Rb2H2Te (010) (C2/c, No. 15), film thickness 11.8 Å | r2SCAN+D3(BJ)-ATM+SOC (remark: doubtful: it includes the strain energy of another functional's geometry) | surface energy 0.3 J m-2
MnAgZn (P4/nmm), (110) surface, 3.9 Å film | optPBE-vdW (remark: doubtful: it includes the strain energy of another functional's geometry) | surface energy 1.4 J m-2
MgAg3Ga3 (10-11) (R-3m, No. 166), film thickness 12.6 Å | r2SCAN meta-GGA | surface energy 0.6 J m-2
Mn3Fe4 (110) (C2/m, No. 12), film thickness 3.8 Å | DFT (PBEsol) (remark: doubtful) | surface energy 3.0 J m-2
CoPtCu (100) (I4mm, No. 107), film thickness 5.3 Å | HSE06 hybrid DFT (remark: doubtful: it includes the strain energy of another functional's geometry) | surface energy 1.7 J m-2
Fr2NaInF6 (110) (Fm-3m, No. 225), film thickness 9.5 Å | DFT (PBEsol) | surface energy 0.3 J m-2
hexagonal HfB2 (11-20), film thickness 10.9 Å | r2SCAN meta-GGA | surface energy 3.8 J m-2
YbPb3 (111) (Pm-3m, No. 221), film thickness 11.1 Å | DFT (PBEsol) | surface energy 0.5 J m-2
InAu2Sb (110) (P4/mmm, No. 123), film thickness 8.4 Å | rev-vdW-DF2 (remark: doubtful: it includes the strain energy of another functional's geometry) | surface energy 0.5 J m-2
Al3PAs2 (100) (C2, No. 5), film thickness 11.9 Å | optPBE-vdW (remark: doubtful: it includes the strain energy of another functional's geometry) | surface energy 0.9 J m-2
MgCu2 (10-10) (P63/mmc, No. 194), film thickness 12.8 Å | HSE06 hybrid DFT (remark: doubtful: it includes the strain energy of another functional's geometry) | surface energy 1.2 J m-2
CaCuP2 (Cmcm), (100) surface, 10.2 Å film | DFT (PBEsol) | surface energy 1.0 J m-2
MgAu2Bi (110) (P4/mmm, No. 123), film thickness 12.1 Å | HSE06 hybrid DFT (remark: doubtful: it includes the strain energy of another functional's geometry) | surface energy 0.6 J m-2
ScNi2B2C (100) (I4/mmm, No. 139), film thickness 5.0 Å | DFT-LDA (remark: doubtful: it includes the strain energy of another functional's geometry) | surface energy 2.8 J m-2
α-TiAu (100), film thickness 8.3 Å | MS-B86bl (remark: doubtful: it includes the strain energy of another functional's geometry) | surface energy 2.0 J m-2
InAlPSb (P3m1), (11-20) surface, 4.2 Å film | DFT (PBEsol) | surface energy 0.4 J m-2